First-principles data

## Ru3Co6Cu5 in P3m1, trigonal, Ag_Ru (site 2 of 3), with 11.1% silver
r2SCAN results
remark: doubtful: the cells may be in different spin or electronic states, so their differences needn't come from the stated change
total spin moment m_s of the cell: 36.2 μ_B